DFT results

Formula  Space group  Functional  Result
Zr2Ta  Cm  DFT-r2SCAN  nearest neighbours (Ta–Ta) 2.77 Å; nearest neighbours (Zr–Ta) 2.90 Å
trigonal Sc8Au2C3N3  #164  DFT-r2SCAN  interband ε2 (0.5 eV) 58; interband ε2 (0.75 eV) 37; interband ε2 (1 eV) 24; interband ε2 (1.25 eV) 19; interband ε2 (1.5 eV) 14; interband ε2 (2 eV) 14
monoclinic CsAgPuBr5  #15  r²SCAN+rVV10 shifted to the HSE06 gap  onset of direct absorption at 1 per μm 3.44 eV; computed onset above band gap 0.26 eV; onset of direct absorption at 10 per μm 5.58 eV; direct absorption at 589 nm 0.00 per μm; efficiency of an ideal solar cell 0.5 μm thick by direct absorption 1.3 %
tetragonal TiAg2  #129  DFT-r2SCAN  resistivity times mean free path along worst axis 13.4 ×10⁻¹⁶ Ω m²
NbFe4Co  F-43m  DFT-HSE06  computed band gap 0.00 eV
monoclinic Cu3GaF8  #5  DFT-r2SCAN  magnetisation 0.15 T; spin polarisation at Fermi level -100 %
tetragonal Hf2NbIn  #123  DFT-r2SCAN  nearest neighbours (Hf–Nb) 2.94 Å; nearest neighbours (Hf–In) 3.08 Å
monoclinic Ag3MnCl6  #14  r²SCAN+U  volume 22.0 Å³ per atom
Rb3Mg2Br2Cl5  I4/mmm  r²SCAN+SOC  r2SCAN gap with the coupling 5.18 eV
hexagonal MgNi6Ge6  #191  DFT-r2SCAN  width of hyperbolic range 0.00 eV; mean interband ε2 from 800 to 2500 nm 39
monoclinic Sr2VF6  #14  r²SCAN+U  mean Bader charge (Sr) 1.72 e; mean Bader charge (V) 1.57 e; mean Bader charge (F) -0.84 e
K3AgHf3S8  R-3m  DFT-r2SCAN  electron mass (in the ab plane) 0.59 m_e; electron mass (along c) 2.1 m_e
Pd4Au3Zn  I4/mmm  DFT-r2SCAN  states at the Fermi level 0.51 per eV per atom
tetragonal Ni14AlSb  #123  DFT-r2SCAN  field gradient Vzz (Al) -0.31 ×10²¹ V/m²; field gradient's asymmetry (Al) 0.00; quadrupole coupling size (Al) 1.11 MHz; highest NQR line (Al) 0.334 MHz; field gradient Vzz (Sb) 2.33 ×10²¹ V/m²; field gradient's asymmetry (Sb) 0.00
monoclinic HgCoV2O7  #5  r²SCAN+U  formation energy -1.84 eV per atom
PuBrCl  P3m1  r²SCAN+rVV10  plasma frequency 0.61 eV; rms Fermi velocity 1.00 ×10⁵ m/s; resistivity times mean free path 213 ×10⁻¹⁶ Ω m²; lowest plasma frequency 0.29 eV; highest plasma frequency 0.71 eV; resistivity times mean free path along best axis 155 ×10⁻¹⁶ Ω m²